First-principles data

PET-OMat-S (machine-learned potential) gives MgSc6Sn (P-6m2) a heat of formation of -0.22 eV atom⁻¹.
DFT-HSE06 gives neutral N in an interstitial position in Au4Ba2MgSi3 (P-4m2) (40-atom simulation cell, with respect to the elemental phases) (remark: doubtful: it includes the strain energy of another functional's geometry) a formation energy of 0.29 eV.